With r2SCAN, we obtain for the (0001) surface of NiGa [P6/mmm] (no spin) a work function φ of 4.6 eV.
Calculations on Zr2Be3O7 [P-42_1m] with HSE06 yield a calculated E_g of 5.4 eV.
With r2SCAN+rVV10, we obtain for AlSiSe3 [P-31m] an atomic volume of 23 Å3/atom.
With r2SCAN+rVV10, we obtain for Mn2Y2Te5 [Cm] a calculated density of 5.20 g/cc, an energy relative to the most stable decomposition products of 30 meV per atom and an atomisation energy per atom of 4.28 eV atom⁻¹.
With r2SCAN, we obtain for Ga3AuO6 [Pmc2_1] a calculated density of 6.28 g/cc, an energy relative to the most stable decomposition products of 43 meV per atom and an atomisation energy per atom of 4.46 eV atom⁻¹.
With PBEsol, we obtain for YTaVFe3 [R3m] a shear modulus μ of 54 GPa and an E of 147 GPa.
Calculations on MnInAl2 [P4/nmm] with r2SCAN yield an enthalpy of formation of -0.1 eV atom⁻¹.
Calculations on CrWF7 [P-1] with r2SCAN+U+rVV10 yield a maximum on-site magnetic moment of 2.39 Bohr magnetons, a magnetisation μ_0M of 0.00 T and a min(E_non-FM) − E_FM of -7 meV per magnetic atom.